Simulation summary

With HSE06-D3//r²SCAN+rVV10, we obtain for PH3/Cl-covered GaN(0001), 3 Cl per 4 top Ga (molecularly adsorbed at 0.95 per nm²) (remark: not checked against measurements; the slab has an unscreened polarization field; at best metastable, as a reacted form is lower in r2SCAN+rVV10; a bond of the surface opens) an energy of adsorption, negative when adsorption is favorable of -0.74 eV.
Calculations on Rh(MeCp)(chd) adsorbed on Rh(111) precovered with 1.3 (MeCp) per nm² (1.57 nm² cell, chd: 1,3-cyclohexadiene) with rev-vdW-DF2 (remark: this method missed its lab check on clean surfaces) yield an E_ad (negative = bound) of -1.00 eV and a change in adsorbate binding energy from the clean surface (positive = weakened, negative = strengthened) of 0.35 eV.
With r²SCAN+rVV10//rev-vdW-DF2, we obtain for atomic Cl on mixed-terminated (Co/Si) CoSi(100) precovered with 3.4 N(CH3)2 species per nm² (surface cell area 1.17 nm²) (remark: the same calculation in rev-vdW-DF2 missed its lab check on clean surfaces; the slab's lower magnetic state isn't used) an E_ad (negative = bound) of -3.72 eV and a change in adsorbate binding energy from the clean surface (positive = weakened, negative = strengthened) of -0.17 eV.
With r²SCAN+rVV10//rev-vdW-DF2, we obtain for N2H4 adsorbed on the (10-15) surface of Ru precovered with 1.2 chd per nm² (1.69 nm² cell, chd: 1,3-cyclohexadiene) (remark: the same calculation in rev-vdW-DF2 missed its lab check on clean surfaces) an E_ad (negative = bound) of -1.78 eV.